Simulation summary

According to HSE06 on r²SCAN geometries, a Zn atom (neighbours O at 2.01, 2.06, 2.11, 2.16 and 2.28 Å; nearest metal Zn at 2.91 Å; 5.28 Å from the defect) at an O vacancy holding one H (charge 0; as H on metal; the missing O was bonded to 1 In, 1 Ga and 2 Zn; nearest metals Ga at 1.9 Å, Zn at 2.0 Å, In at 2.2 Å, Zn at 2.7 Å and Ga at 3.5 Å) in low-density a-InGaZnO4 model with ρ = 5.53 g·cm⁻³ (remark: not checked against measurements; a learned potential made the glass; it may ionize in a larger cell; the isotropic part lacks core polarization; this form is never the stable one in HSE06) has an isotropic ⁶⁷Zn hyperfine coupling of 24.6 MHz, a principal ⁶⁷Zn hyperfine value (smallest in size) of 23.7 MHz, a principal ⁶⁷Zn hyperfine value (middle in size) of 24.0 MHz and a principal ⁶⁷Zn hyperfine value (largest in size) of 26.1 MHz.